## rutile SnO2 (P42/mnm), Zn on Sn's site
HSE results
remark: this charge state isn't settled
closest zinc–oxygen distance, charge state +2: 1.87 Å
Zn displacement from the ideal lattice site, charge state +2: 0.83 Å

## reaction Ru(cod)(CO)3* + O* → Ru(CO)3* + cyclo[CH(O)CH2CH2CHCHCH2CH2CH]* on Ru(0001), cod: 1,5-cyclooctadiene
harmonic transition-state theory on optB88-vdW//rev-vdW-DF2 results
remark: the same calculation in rev-vdW-DF2 missed its lab check on barriers; the barrier may be too low, as DFT didn't follow the whole path; a much lower path may exist; only an estimate, as no saddle converged
log10 of the reverse rate constant in s⁻¹ at 300 °C, per site at unit coverages: -12.3

## amorphous Al₂O₃ with 7.2 OH/nm², reaction PhPO3H2 → PC6H6O3* + H* (PhPO3H2 = phenylphosphonic acid), cell footprint 1.11 nm², gas pressure set to 10 Pa
transition-state theory on HSE06-D3(BJ)//r2SCAN+rVV10 results
remark: r2SCAN+rVV10 missed its lab check on sticking probabilities; includes a surface proton's move; no saddle was found; one patch of a glass that a learned potential made; the slab has a lower form
base-10 logarithm of the per-site forward rate in s⁻¹ at 250 °C, assuming no reverse reaction: 4.3

## Si(100)(2×1) saturated with one NH₂/H pair per dimer (all NH₂ on one side of the row), reaction aniline → NHPh* + H* (by N-H scission, opening one of the surface's Si-Si bonds), cell footprint 1.18 nm², gas pressure set to 10 Pa
transition-state theory on r2SCAN+rVV10 results
remark: this method missed its lab check on sticking probabilities; the saddle covers only part of the step
Arrhenius activation energy at 250 °C, relative to the adsorbed state: 1.19 eV
log10 of the pre-exponential factor for the reaction from the adsorbed state in s⁻¹ at 250 °C: 11.2
decadic logarithm of the rate coefficient in s⁻¹ for reaction out of the adsorbed state at 250 °C: -0.3
log10 of the reverse rate constant in s⁻¹ at 250 °C: -0.6
base-10 logarithm of the per-site forward rate in s⁻¹ at 250 °C, assuming no reverse reaction: -7.6

## amorphous InGaZnO4 (cooled at 270 K/ps), In atom (bonded to 6 O at 2.07 to 2.31 Å), defect-free, quenched sample 5
r²SCAN results
remark: such values missed their lab check, which had only other elements; a learned potential made the glass; the sign means little, as η is near 1
¹¹⁵In quadrupolar coupling constant C_Q: -161 MHz
quadrupolar asymmetry parameter η_Q: 0.92

## reaction Ir(MeCp)(chd)* → Ir(cyclo[C(CH2)CHCHCHCH])(chd)* + H* on Ir(111), chd: 1,3-cyclohexadiene
harmonic transition-state theory on rev-vdW-DF2 results
remark: this method missed its lab check on barriers
lg(k_fwd/s⁻¹) at 200 °C: 7.7
lg(k_fwd/s⁻¹) at 300 °C: 8.8
lg(k_fwd/s⁻¹) at 400 °C: 9.5
log10 of the reverse rate constant in s⁻¹ at 300 °C, per site at unit coverages: -15.4
common logarithm of the reaction probability per molecule striking the surface from the gas at 300 °C: -0.1

## H-precovered AlN(0001), reaction GaH(g) + H* → GaH2* (insertion in a surface bond) at a surface Al atom, 3/4 ML H, 1.00 nm² supercell
r2SCAN+rVV10 results
remark: not checked against measurements
energy of adsorption before reaction, with negative values for bound states: -2.95 eV
energy of reaction, from isolated reactants to product: -2.95 eV

## gas-phase dissociative ionization e⁻ + MoO2EtCl → MoO2Et + Cl⁺ + 2 e⁻
B2GP-PLYP-D3(BJ)//ωB97X-D3(BJ) results
remark: not checked against measurements
E_th (thermochemical, 0 K): 17.35 eV

## amorphous HfO₂ layer between (001)-oriented TiN electrodes with an additional 5.2 oxygen atoms per square nanometre, added Al atom (bonded to 3 O at 1.74 to 1.90 Å, 1 N at 2.25 Å and 1 Ti at 3.22 Å; 0.7 Å outside the electrode's outer plane) at Al on N's site (0.7 Å outside the electrode's outer plane) in a stack
r²SCAN results
remark: one small model of the interface; the stack has a lower, rebuilt form; includes a wider rearrangement of the stack; atoms move off their sites
Al Bader charge (ground state): 1.99 e

## WCl₅/OH:4H-SiC(0001), with each top-layer Si bonded to a single OH, undissociated, 1.02 molecules/nm²
HSE06-D3//r2SCAN+rVV10 results
remark: not checked against measurements; an idealized termination
adsorption energy, defined as E(adsorbate/surface) − E(surface) − E(free adsorbate): -0.58 eV

## In-Ga-Zn oxide (amorphous, 3:1:1 metal atomic ratio), O atom (bonded to 2 In, 1 Ga and 1 Zn; 3.44 Å from the defect) at an O vacancy (charge +2; the missing O was bonded to 1 In and 3 Zn; nearest metals Zn at 2.2 Å, Zn at 2.6 Å, In at 2.7 Å, Zn at 2.7 Å and Zn at 3.3 Å)
r²SCAN results
remark: not checked against measurements; a learned potential made the glass; without the cell's charged background, about 0.2 eV higher per unit of positive charge; with the core hole its sign may differ
initial-state O 1s core-level shift (CLS) from the mean O binding energy in the defect-free film: 0.24 eV
initial-state oxygen 1s core-electron binding energy minus that of the same atom without the defect: -0.15 eV

## MFM capacitor at V = 0 (film: Pca21 Hf₀.₅Zr₀.₅O₂ (111), both electrodes: Ru (0001)), 6 cation planes thick, ordered alloy, hcp Ru strained to fit the film, abrupt single-domain model, polarization counted from cubic fluorite, with 1/2 O added for each outermost cation at its top interface, at the bottom electrode
LDA on r2SCAN+rVV10 geometries results
remark: the same calculation in r2SCAN+rVV10 missed its lab check; includes any change in the interface's bonding
n-type Schottky barrier for P away from the electrode relative to P toward it: -0.15 eV

## zincite (ZnO), Mn_Zn, charge +1, spin 2, about Cs symmetry, nucleus: Mn with 4 O at 1.88 to 1.94 Å, part of the defect and with the most spin
DD-PBE0 on HSE06 geometries results
spin-up minus spin-down electron count in the atom's Voronoi cell: 3.723 electrons

## gas-phase reaction YCl2I → YCl2 + I
PBE0-D3(BJ) results
Y-I bond length to the leaving ligand in the reactant: 2.813 Å
summed Wiberg-Mayer bond order to the departing ligand: 1.01
relaxed bond force constant k_relaxed for the bond that dissociates: 135 N/m
Bader charge of the leaving ligand in the reactant: -0.68 e
electronic bond dissociation energy without fragment relaxation: 399 kJ/mol

## amorphous In-Ga-Zn oxide (In:Ga:Zn = 3:1:2), In atom (bonded to 5 O; 3.98 Å from the defect) at an O vacancy (charge +2; the missing O was bonded to 2 In and 1 Zn; nearest metals Zn at 2.0 Å, In at 2.3 Å, In at 2.6 Å, Ga at 3.2 Å and Zn at 3.3 Å)
HSE06 on r2SCAN geometries results
remark: such values missed their lab check, which had only other elements; a learned potential made the glass
¹¹⁵In quadrupolar coupling constant C_Q: 186 MHz

## Ta((CH3)3CN)(N(CH3)2)3 adsorbed on Si-terminated TaSi2(10-12)
rev-vdW-DF2 results
shortest Ta-Si distance (adsorbate Ta, surface Si): 3.00 Å
shortest Ta-Ta bond length at the adsorbate/surface interface: 3.32 Å
shortest N-Si distance (adsorbate N, surface Si): 1.88 Å
intra-adsorbate C–C bond length: 1.54 Å
longest intra-adsorbate Ta-N bond length: 2.31 Å
longest intra-adsorbate C-N bond length: 1.48 Å

## bare Mo(110), C atom (bonded to 3 H and N, and to Mo of the surface) of intact adsorbed Ta(NMe2)5, coverage 0.89 per nm²
PBEsol ΔSCF on r2SCAN+rVV10 geometries results
remark: not checked against measurements; partly dissociated, with a bond stretched by over 18%; at best metastable, as a reacted form is lower
C 1s BE shift (adsorbate-free surface WF added, ref. C bonded to 3 H and N in PDMAT gas): -0.49 eV

## AlMe2Cl adsorbed on α-cristobalite SiO2(101) with 4.9 OCH3 per nm², coverage 0.61 per nm², intact
RPA@PBEsol//r2SCAN+rVV10 results
remark: not checked against measurements; distant slab atoms move, so it may depend on the cell's size; counts from the monomer, though the vapour can be largely dimers; at best metastable, as a reacted form is lower in r2SCAN+rVV10
adsorption energy, defined as E(adsorbate/surface) − E(surface) − E(free adsorbate): -1.04 eV

## Al(CH₃)₃F on W(110)
optB88-vdW//rev-vdW-DF2 results
remark: the same calculation in rev-vdW-DF2 missed its lab check; a pose with a barely broken bond is lower; some starts fell apart, so it may be short-lived
ΔE_f [Al(s), CH₄(g), HF(g), H₂(g) reference]: -1.11 eV

## In-Ga-Zn oxide (amorphous, 2:1:1 metal atomic ratio), O atom (bonded to 2 In and 1 Ga; 2.14 Å from the defect) at interstitial H (charge -1; as a hydroxyl; nearest metals In at 2.4 Å, In at 2.6 Å, Zn at 2.6 Å, In at 2.6 Å and In at 3.3 Å)
HSE06 on r2SCAN geometries results
remark: such values missed their lab check; a learned potential made the glass; it may ionize in a larger cell; metals trap two of the electrons, and in HSE06 such forms are almost never as stable as charge +1
C_Q(¹⁷O): 4.82 MHz

## TiN (No. 225), stretched along [221], otherwise unconstrained
r²SCAN results
remark: past the first instability in r2SCAN
true tensile stress at 15% strain: 50.5 GPa
true tensile stress at 17.5% strain: 53.9 GPa
true tensile stress at 20% strain: 56.2 GPa
true tensile stress at 22.5% strain: 58.0 GPa
true tensile stress at 25% strain: 59.0 GPa
true tensile stress at 27.5% strain: 59.6 GPa

## TS of the silylation TiBr₄(g) + SiHCl₃(g) → Ti(SiCl₃)Br₃(g) + HBr(g), singlet PES
ωB97X-D3(BJ) results
length of the breaking Ti–Br bond: 2.65 Å
Mayer bond order of the breaking Ti–Br bond: 0.58
length of the breaking H–Si bond: 2.06 Å
Mayer bond order of the breaking H–Si bond: 0.09
r_Ti–Si (forming bond): 2.66 Å
Mayer bond order (MBO) of the Ti–Si bond being formed: 0.76

## bare Mo(110) versus amorphous TiO2 with 4.1 OH per nm², initial uptake of MoO2Cl2 after the inhibitor ethanol (100 Pa; a layer with a one-molecule gap in each cell wherever it stays), precursor at 10 Pa
transition-state theory on optB88-vdW//r2SCAN+rVV10 (no better than guessing on published processes) results
remark: r2SCAN+rVV10 missed its lab check on sticking probabilities; first steps on ideal surfaces, not a film's selectivity; one patch of a glass that a learned potential made; the limits are for a further step that takes 1 s or no time; this approach missed its lab check on selectivity; uptake on Mo(110) is rough
lower bound on log10 of the ratio of uptake rates, Mo(110) to TiO₂, at 250 °C: 0.0
maximum log10 ratio of uptake rates, Mo(110) over TiO₂, at 250 °C (upper bound): 3.9

## amorphous In-Ga oxide (In:Ga = 1:5), O atom (bonded to 3 Ga; 2.90 Å from the defect) at an O vacancy (charge +2; the missing O was bonded to 1 In and 2 Ga; nearest metals Ga at 2.0 Å, In at 2.4 Å, Ga at 2.5 Å, Ga at 3.4 Å and Ga at 3.7 Å)
LAK on r2SCAN geometries results
remark: such values missed their lab check; a learned potential made the glass; the structure isn't a minimum in HSE06; includes a lasting rearrangement of the glass
C_Q(¹⁷O): 5.12 MHz

## α-AlF₃(112̄0), reaction Al* + 3 F* + 2 SiH4(g) → Al vacancy + AlH2F(g) + 2 SiH3F(g) at a top Al atom (originally bonded to 5 F), lateral cell area of 1.39 nm²
HSE06-D3(BJ)//r2SCAN+rVV10 results
remark: r2SCAN+rVV10 missed its lab check on which materials etch
overall reaction energy per atom removed: 5.02 eV

## hydroxylated (1̄11) surface of monoclinic ZrO₂ with 4.5 bridging OH groups per nm², C atom (in C9H17N2O3Zr; bonded to 3 H and N; one of 4 alike) of the adsorbed product of the step O-Zr(C5H5)(NMe2)2* + O3 → O-Zr(NMe2)2(C5H5O3)* (earlier: ZrCp(NMe2)3 binds at O-H and loses NMe2 as HNMe2), adsorbed at a surface density of 0.75 × 10¹⁴ per cm²
r2SCAN+rVV10 results
remark: the product may have lower forms
shortest C–H bond length: 1.09 Å
C-H bond length (max): 1.10 Å
bond distance R(C–N): 1.46 Å
height z (z = 0 at the top heavy atom of the adsorbate-free surface): 1.6 Å

## gaseous Zn(acac), name: (acetylacetonato)zinc
ωB97M-V//ωB97X-D3(BJ) results
remark: not checked against measurements
vertical ionization potential: 7.38 eV
IP_ad: 6.77 eV
E(neutral) − E(anion) with both at the neutral equilibrium geometry: 0.78 eV
adiabatic electron affinity (AEA): 1.38 eV
vertical detachment energy of the anion: 2.40 eV

## SnNb3S6 (P6322), r2SCAN structure
r²SCAN results
resistivity–mean free path product for transport along a, constant-λ approximation: 25.8 ×10⁻¹⁶ Ω m²
c-axis ρ₀λ figure of merit in the constant-mean-free-path approximation: 298 ×10⁻¹⁶ Ω m²
resistivity scaling figure of merit ρλ (constant-λ approximation, from orientation-averaged σ): 37.0 ×10⁻¹⁶ Ω m²

## reaction NH₃* + O* → NH₂* + OH* on Al-terminated γ-TiAl(110)
harmonic transition-state theory on r2SCAN+rVV10//rev-vdW-DF2 results
remark: the same calculation in rev-vdW-DF2 missed its lab check on barriers; the surface itself rearranges; the slab's lower magnetic state isn't used
log10 of the reverse rate constant in s⁻¹ at 300 °C, per site at unit coverages: 7.5

## YAl₃N₄ (No. 8), Co_Al, chemically ordered alloy, 2a site, 4 N neighbors, mean bond length 1.96 Å, elemental reservoirs
r2SCAN with HSE06 band edges results
remark: not checked against measurements
formation energy (E_F = E_g/2): 3.89 eV
ground-state defect charge for E_F − E_V = E_g/2: -1 e

## Gd-doped monoclinic ZrO₂ (P21/c) with Gd on 12.5% of cation sites and charge-compensating vacancies on 3.12% of O sites, fully relaxed, single Zr₂₈Gd₄O₆₂ SQS
DFT-LDA results
remark: not checked against measurements; 4f levels left out
computed band gap E_g (counting any defect levels): 3.5 eV

## Re(0001) with a terrace O density of 1.0 per nm², etch step *ReO2 + *O → ReO3(g) (the Re is an adatom, and takes O from the terrace), lateral cell area of 1.05 nm²
rev-vdW-DF2//r2SCAN+rVV10 results
remark: not checked against measurements; the open-shell product is less sure
energy of reaction with the products at infinite separation: 5.15 eV
ΔE_des of the gaseous product: 4.46 eV
ΔE_des of the volatile product from its most stable adsorbed configuration located: 4.44 eV